* LiMnPO4 (space group Pnma): B3LYP heat of formation -2.47 eV/atom
* hedenbergite (CaFeSi2O6): HSE06+D3 calculated minimum vertical gap between the valence and conduction bands 3.73 eV